First-principles data

compound & symmetry & system & method & remark & result \\
\hline
diamond cubic silicon & Fd3̄m, #227 & B substitutional complexed with an In substitutional, charge 0, atom: Si with 3 Si at 2.33 to 2.36 Å and 1 In at 2.54 Å, 2.5 Å from the defect & PBEsol ΔSCF on r2SCAN geometries & such values missed their lab check; the ground state's spin is unsure; one k-point can split like atoms by about 0.3 eV; the frozen core may make Si's shifts 10 to 20% too large; less sure, as charge may have moved towards the hole & Si 2p XPS chemical shift relative to the defect-free host -0.52 eV \\
gas-phase reaction SiH3(hfac) → SiH3 + hfac & - & hfac: hexafluoroacetylacetonato & r2SCAN-D4//PBE0-D3(BJ) & not checked against measurements & bond dissociation energy at 298 K (as an enthalpy) 378.2 kJ/mol \\
Ga₂O₃ in the amorphous phase & - & O atom (bonded to 4 Ga; to 3 Ga without the defect; 2.99 Å from the defect) at an O vacancy (charge 0; the missing O was bonded to 3 Ga; nearest metals Ga at 1.4 Å, Ga at 1.5 Å, Ga at 2.3 Å, Ga at 3.2 Å and Ga at 3.6 Å) & DFT-r2SCAN & such values missed their lab check; a learned potential made the glass & C_Q(¹⁷O) -3.15 MHz; ηQ 0.15 \\
ZrCl4 adsorbed on TiN(111), with a full layer of O in the places of the next N, and H on one O in three & - & coverage 1.08 per nm², intact & rev-vdW-DF2 & not checked against measurements; an idealized termination & adsorption energy (negative if bound) -1.15 eV \\
H-covered 4H-SiC(112̄0) & - & reaction SiH2(g) + H* → SiH3* (insertion in a surface bond) at a surface Si atom, periodic surface cell, 1.07 nm² & transition-state theory on HSE06-D3(BJ)//r2SCAN+rVV10 & not checked against measurements & base-10 logarithm of the rate constant (s⁻¹) at 1100 °C, with the adsorbed state as the initial state 12.5; base-10 logarithm of the rate constant (s⁻¹) at 1350 °C, with the adsorbed state as the initial state 12.5; base-10 logarithm of the rate constant (s⁻¹) at 1600 °C, with the adsorbed state as the initial state 12.5 \\
5-layer stack of WSe2 in AbA BaB AcA CaC AcA stacking & - & site letters run upward through the stack, cations lowercase and anions uppercase & rev-vdW-DF2 & not checked against measurements & V_2 − V_1 (mean electrostatic potential at each layer's atoms, layers numbered from the bottom) 9.2 mV; V_3 − V_2 (mean electrostatic potential at each layer's atoms, layers numbered from the bottom) -51.6 mV; V_4 − V_3 (mean electrostatic potential at each layer's atoms, layers numbered from the bottom) -1.1 mV; V_5 − V_4 (mean electrostatic potential at each layer's atoms, layers numbered from the bottom) -9.8 mV \\
intermediate in the gas-phase ligand-exchange reaction CoCl₂ + Al(CH₃)₃ → Co(CH₃)Cl + Al(CH₃)₂Cl & - & quartet, with both the old and the new bonds & ωB97X-D3(BJ) & - & length of the Co–Cl bond that is cleaved in the reaction 2.39 angstrom; MBO of the Co–Cl bond that breaks in the reaction 0.49; length of the Al–C bond that is cleaved in the reaction 2.04 angstrom; MBO of the Al–C bond that breaks in the reaction 0.75; d(Co–C) for the bond formed by the reaction 2.29 angstrom; Mayer bond order of the new Co–C bond made by the reaction 0.40 \\
gas-phase reaction HfCl4 + Si(OH)(CH3)(OSiH3)2 → Hf(OSi(CH3)(OSiH3)2)Cl3 + HCl & - & second reactant: a molecular model of a silanol beside a methyl; surface modeled: a low-k organosilicate & transition-state theory with Eckart tunneling on PBE0-D3(BJ)//ωB97X-D3(BJ) & not checked against measurements; another of the model's groups binds in the highest saddle, which may lie too low; overstated, as the saddle lies below the reactants & base-10 logarithm of the limiting high-pressure rate constant k∞ in cm³ molecule⁻¹ s⁻¹ at 100 °C -13.2; base-10 logarithm of the limiting high-pressure rate constant k∞ in cm³ molecule⁻¹ s⁻¹ at 200 °C -13.9; base-10 logarithm of the limiting high-pressure rate constant k∞ in cm³ molecule⁻¹ s⁻¹ at 300 °C -14.3; base-10 logarithm of the limiting high-pressure rate constant k∞ in cm³ molecule⁻¹ s⁻¹ at 400 °C -14.6 \\
the gas-phase dissociative ionization e⁻ + SiHFClBr → SiHFCl + Br⁺ + 2 e⁻ & - & - & PBE0-D3(BJ)//ωB97X-D3(BJ) & not checked against measurements & thermodynamic energy threshold E_thr at 0 K 15.77 eV \\
the reaction Ir(EtCp)(cod)* → Ir(cyclo[CH2CH2CHCHCH2CHCHCH])(EtCp)* + H* on Al/Ir-terminated IrAl(110) precovered with 4.5 Al per nm² & - & 1.79 nm² cell, cod: 1,5-cyclooctadiene & harmonic transition-state theory on RPBE//rev-vdW-DF2 & may be too fast, as any rise to the separated fragments isn't counted & log10 of the forward rate constant in s⁻¹ at 200 °C 4.3; log10 of the forward rate constant in s⁻¹ at 300 °C 5.8; log10 of the forward rate constant in s⁻¹ at 400 °C 6.9; log10 of the reactive sticking probability at 300 °C -1.3 \\
bare Ru(0001) & - & HfCl4 adsorbed on a full inhibitor layer of butanal (bound by butanal → C4H7O* + ½ H2; 3.8 per nm²), less one molecule per cell,, 1.57 nm² cell & optB88-vdW//r2SCAN+rVV10 & not checked against measurements; the inhibitors move aside, over an unknown barrier & molecular ΔE_ads (negative for binding) -2.09 eV \\
amorphous In2O3 & - & In atom (bonded to 5 O; 3.95 Å from the defect) at an O vacancy holding one H (charge -1; as H on metal; the missing O was bonded to 3 In; nearest metals In at 1.8 Å, In at 1.9 Å, In at 2.2 Å, In at 3.5 Å and In at 3.5 Å) & DFT-r2SCAN & not checked against measurements; a learned potential made the glass; it may ionize in a larger cell; metals trap two of the electrons, and in HSE06 such forms are almost never as stable as charge +1; without the cell's charged background, about 0.2 eV higher per unit of positive charge; with the core hole its sign may differ & initial-state In 1s core-level shift (CLS) from the mean In binding energy in the defect-free film 0.06 eV; defect-induced initial-state shift in the In 1s binding energy of the same atom -0.01 eV \\
aqueous oxidation of the Si-Si bond of Si(OH)-Si across the dimer of a nine-atom cage cut from Si(100) and capped with H (a cluster model of silicon) by H2O2 & - & 3 additional explicit water molecules, 1 M etchant, stepwise oxidation & ωB97M-V/C-PCM//B3LYP-D4 & this method missed its lab check & maximum Gibbs energy rise from the reactants or any minimum to a later transition state at 25 °C 96.3 kJ/mol; base-10 logarithm of the per-bond Eyring rate in s⁻¹ at 25 °C and an etchant concentration of 1 mol L⁻¹ -4.1 \\
CH₃CC on the Ru/Si-terminated CsCl-type RuSi(110) surface & - & - & optB88-vdW//rev-vdW-DF2 & the same calculation in rev-vdW-DF2 missed its lab check & formation energy ΔEf with respect to gaseous CH₄ and H₂ 3.59 eV \\
zinc blende Si₀.₅Ge₀.₅ & F4̄3m, #216 & C substitutional on Si complexed with the H interstitial, an ordered alloy, charge 0, spin 1/2, about C3v symmetry, nucleus: Ge with 1 H at 2.16 Å and 3 Si at 2.35 Å, with the most spin & DD-PBE0 on HSE06 geometries & - & Voronoi atomic spin population ρ 0.384 electrons \\
bare a-Al₂O₃ & - & reaction Hf(MeCp)2Me(OMe) → Hf(MeCp)2(OMe)* + Me* (Hf(MeCp)2Me(OMe) = methoxo(methyl)bis(methylcyclopentadienyl)hafnium), simulation cell cross-section 1.11 nm² & ωB97M-V//r2SCAN+rVV10 & not checked against measurements; one patch of a glass that a learned potential made & reaction energy with the products still adsorbed, referenced to the separated reactants -3.08 eV \\
clean (0001) surface of cobalt & - & O atom (in C5MoO5; bonded to C, and to Co of the surface; one of 2 alike) of reacted Mo(CO)6 (split into C5MoO5 (on Co) and CO (on Co)), adsorbate coverage of 1.19 per nm² & RPBE ΔSCF on r2SCAN+rVV10 geometries & not checked against measurements; other products may be lower & chemical shift ΔEb of the O 1s photoelectron line against C-bonded O in Mo hexacarbonyl vapour, on adding the substrate's work function before adsorption -3.78 eV \\
a-InGaZnO (In:Ga:Zn = 3:1:2) & - & 12 Ga atoms, quenched sample no. 2, free of defects & DFT-r2SCAN & not checked against measurements; a learned potential made the glass & initial-state Ga 1s core-level shift (CLS) from the mean binding energy of all Ga sites, averaged over the 6 with 4 O nearest neighbours 0.03 eV; initial-state Ga 1s core-level shift (CLS) from the mean binding energy of all Ga sites, averaged over the 5 with 5 O nearest neighbours 0.01 eV \\
YAl3N4 & Cm & interstitial B, an ordered alloy & r2SCAN with HSE06 band edges & a charge may not be stable; a lower state may be missing; the host's gap may be too narrow & (2−/1−) double acceptor level above the valence band 3.69 eV; (2−/1−) double acceptor level below the conduction band 0.02 eV \\
adlayer of acac on Si-terminated PtSi(011) (axes b < a < c) & - & 1.58 nm² cell, acac: acetylacetonate & optB88-vdW//rev-vdW-DF2 & not checked against measurements & coverage-dependent average formation energy per adsorbate, θ = 0.6 nm⁻², relative to CH₄, H₂O and H₂ in the gas phase 3.16 eV; coverage-dependent average formation energy per adsorbate, θ = 1.3 nm⁻², relative to CH₄, H₂O and H₂ in the gas phase 3.17 eV; coverage-dependent average formation energy per adsorbate, θ = 1.9 nm⁻², relative to CH₄, H₂O and H₂ in the gas phase 3.17 eV; coverage-dependent average formation energy per adsorbate, θ = 3.8 nm⁻², relative to CH₄, H₂O and H₂ in the gas phase 3.57 eV; coverage-dependent average formation energy per adsorbate, θ = 4.4 nm⁻², relative to CH₄, H₂O and H₂ in the gas phase 3.80 eV \\
Y- and F-doped o-Hf₀.₅Zr₀.₅O₂ (Pca2₁), Y on 6.25% of cation sites and F on 3.12% of anion sites & - & zero stress, single Hf₁₅Zr₁₅Y₂O₆₂F₂ SQS, single domain, axis 1 ∥ long axis, axis 3 ∥ P (fluorite reference) & DFT-r2SCAN & not checked against measurements & d33 -1.7 pm/V; d31 -3.5 pm/V; d32 -2.3 pm/V; d15 -3.5 pm/V; d24 7.4 pm/V; d33,f (clamped film, along c) -3.42 pm/V \\
Mo(110) with 0.9×10¹⁴ F/cm² on its terrace & - & etch step *MoF5 + *F → MoF6(g) (the Mo is an adatom, and takes F from the terrace), 1.12 nm^2 surface supercell & r2SCAN+rVV10 & not checked against measurements & ΔE_des of the volatile product from its most stable adsorbed configuration located 3.39 eV \\
iridium & Fm3̄m, #225 & suspended (111)-oriented film, 1.11 nm in thickness,, 5 ML, T = 300 K, I ∥ [12̄1] & PBEsol + non-self-consistent spin-orbit coupling on rescaled r2SCAN geometries & not checked against measurements & width-normalized ballistic conductance 24.5 G₀/nm; conductance per unit cross-section in the ballistic limit 1.72 ×10¹⁵ S/m²; specific ballistic conductance (G/A) divided by its bulk value 0.895; CRTA conductivity divided by the bulk value at identical τ 0.679 \\
AlH₃Br* → AlH₂Br* + H* on Al/Sc-terminated Al₃Sc(111) & - & - & optB88-vdW//rev-vdW-DF2 & the same calculation in rev-vdW-DF2 missed its lab check; the saddle has no imaginary mode on a rigid slab; the saddle is mainly another motion than the bond's breaking & activation energy from the adsorbed reactant 0.05 eV \\
α-cristobalite SiO2(101) with 4.9 single silanols per nm² & - & reaction Ge-O-H* + HfCl4 → Ge-O-HfCl3* + HCl (next cycle's ligand exchange; following O-H* + GeCl4 → O-GeCl3* + HCl and then O-GeCl3* + H2O → O-GeCl2(OH)* + HCl and then O-GeCl2(OH)* + H2O → O-GeCl(OH)2* + HCl and then O-GeCl(OH)2* + H2O → O-Ge(OH)3* + HCl; the grafted Ge is bonded to one O of the surface), 1.63 nm² cell & r2SCAN+rVV10 & - & zero-point correction to Ea from the adsorbed state -0.15 eV; ΔZPE of the transition state relative to the separated reactants -0.12 eV; change in zero-point energy on adsorption, before reaction 0.02 eV; zero-point correction to ΔE_rxn, from the separated reactants to the separated products -0.14 eV \\
GaAl7N8 & Cm & interstitial W, an ordered alloy & DFT-HSE06 & a lower state may be missing; spin-orbit coupling matters here, and is left out; less sure for a partly filled d or f shell; a charge may not be stable; the host's gap may be too narrow; this method missed its lab check & (2−/0) transition level above the valence band 5.09 eV; (2−/0) transition level below the conduction band 0.14 eV \\
MoF₅* + SiH₃* → MoF₄* + SiH₃F* on Mo₃Si(110) (Si termination) & - & - & optB88-vdW//rev-vdW-DF2 & the same calculation in rev-vdW-DF2 missed its lab check & barrier height from the separately adsorbed reactants 0.49 eV \\
gaseous TeH(NMe2)⁻ & - & doublet, in loosely held pieces, anion of: (dimethylamido)hydridotellurium & ωB97X-D3(BJ) & - & energy of zero-point vibrations 2.278 eV \\
supported Cu_6 cluster on θ-TaN(0001) terminated by a complete NH layer at the next N positions & - & no chemical reaction with the support & DFT-PBEsol & the same calculation in r2SCAN+rVV10 missed its lab check; a lower flat form between the capping groups may have been missed; an idealized termination & energy of the heaped or upright form less the flat-lying form -1.56 eV \\
NH₂/NH-terminated amorphous Si₃N₄ (4.3 NH₂/nm², 4.3 NH/nm²) & - & reaction NH2* + nPrCOOH → C4H7O2* + NH3 (nPrCOOH = butanoic acid), lateral cell area 1.16 nm², under 10 Pa of gas & transition-state theory on ωB97M-V//r2SCAN+rVV10 & r2SCAN+rVV10 missed its lab check on sticking probabilities; its edge-sharing tetrahedra may be unusually reactive; one patch of a glass that a learned potential made; the slab has a lower form & log10 of net reaction events per site per second at 150 °C, disregarding competing reactions 0.5; log10 of net reaction events per site per second at 250 °C, disregarding competing reactions 0.2; log10 of net reaction events per site per second at 350 °C, disregarding competing reactions 0.0; log10 of net reaction events per site per second at 450 °C, disregarding competing reactions -0.1 \\
amorphous indium-zinc oxide (1:3 In:Zn) & - & Zn atom (bonded to 4 O; 3.37 Å from the defect) at an O vacancy (charge +2; the missing O was bonded to 1 In and 3 Zn; nearest metals Zn at 2.1 Å, In at 2.2 Å, Zn at 2.3 Å, Zn at 2.4 Å and In at 3.4 Å) & HSE06 on r2SCAN geometries & such values missed their lab check; a learned potential made the glass; includes a lasting rearrangement of the glass & ⁶⁷Zn C_Q -20.4 MHz \\
gas-phase ion-pair formation e⁻ + TeMe(SiH3) → Te(SiH3)⁻ + CH3⁺ + e⁻ & - & - & CCSD(T)//ωB97X-D3(BJ) & not checked against measurements & thermodynamic energy threshold E_thr at 0 K 9.60 eV \\